Computed values

Within WC, YScTa2O8 (C2) (on the lattice of YLuTa2O8) is found to have a theoretical band gap of 3.73 eV. Within HSE06@PBE, SnGe4SeTe4 (Cm) (-1% biaxial strain in the (010) plane) is found to have a theoretical band gap of 0.60 eV. rhombohedral MgY$_{4}$ScFe$_{2}$ (R$\bar{3}$m) was studied in DFT-LDA, where its theoretical band gap equals 0.00 eV. Within DFT (r2SCAN), TaWCo6 (P4/mmm) (+1.6% biaxial strain in the (001) plane, other dimensions held) is found to have a theoretical band gap of 0.00 eV. Within DFT (PBEsol), Ge3Si3N8 (C2) (-3% uniaxial strain along [001]) is found to have a theoretical band gap of 2.90 eV. Within HSE06@PBE, tetragonal RuIn$_{3}$ (P4$_{2}$/mnm) (uniaxial [110] strain of +3%, laterally clamped) is found to have a theoretical band gap of 0.56 eV. cubic KCdF$_{3}$ (Pm$\bar{3}$m) (same cell size and shape as KZnF$_{3}$) was studied in GW (G₀W₀@PBE), where its theoretical band gap equals 6.33 eV. rhombohedral CoIr$_{3}$Sn$_{4}$ (R3) (same cell size and shape as CoNi$_{3}$Sn$_{4}$) was studied in RPBE, where its theoretical band gap equals 0.00 eV. Within hybrid DFT (HSE06), monoclinic HfWO$_{4}$ (C2/m) is found to have a theoretical band gap of 0.00 eV. WMo3S8 (Pmm2) (+2% biaxial strain in the (010) plane) was studied in HSE06@PBE, where its theoretical band gap equals 1.05 eV. Within LAK, monoclinic NbW$_{3}$S$_{8}$ (Cm) (uniaxially strained by -3% along [010]) is found to have a theoretical band gap of 0.00 eV. Within PBE+D3(BJ), monoclinic HfReSe$_{4}$ (P2/m) is found to have a theoretical band gap of 0.00 eV. When unstrained HfO2 (monoclinic, P21/c) is measured, the band gap is 5.8 eV. t-HfO$_{2}$ (uniaxially strained by +3% along [001]) was studied in GW (G₀W₀@PBE), where its theoretical band gap equals 6.36 eV. rhombohedral Sc$_{3}$GaO$_{6}$ (R3) (8 GPa) was studied in PBE0, where its theoretical band gap equals 7.21 eV. Within DFT (PBEsol), orthorhombic ZnAg$_{7}$ (Pmm2) is found to have a theoretical band gap of 0.00 eV. tetragonal Y$_{2}$TaNbO$_{8}$ (P$\bar{4}$m2) was studied in DFT (PBEsol), where its theoretical band gap equals 1.93 eV. monoclinic Mg$_{2}$Sn$_{2}$S$_{3}$Se (Pm) was studied in rev-vdW-DF2, where its theoretical band gap equals 0.52 eV. Within hybrid DFT (HSE06), rhombohedral ScAlO$_{3}$ (R3c) is found to have a theoretical band gap of 6.73 eV. Within hybrid DFT (HSE06), rhombohedral CuAg$_{3}$O$_{2}$ (R$\bar{3}$m) is found to have a theoretical band gap of 1.25 eV. monoclinic ZrV$_{3}$Si$_{4}$ (Pm) was studied in DFT-LDA, where its theoretical band gap equals 0.00 eV. Within GW (G₀W₀@PBE), HfZr3O8 (P-4m2) (-2% uniaxial strain along [110]) is found to have a theoretical band gap of 5.69 eV. cubic Cs$_{2}$PbGeI$_{6}$ (Fm$\bar{3}$m) was studied in HSE06@PBE, where its theoretical band gap equals 1.17 eV. orthorhombic SnSiO$_{4}$ (Pmmm) (10 GPa) was studied in PBE+D3(BJ), where its theoretical band gap equals 1.91 eV. Within HSE06@PBE, rhombohedral Na$_{2}$TaNbO$_{6}$ (R3) ((0001) plane strained biaxially by +2%, remaining dimensions unchanged) is found to have a theoretical band gap of 4.58 eV.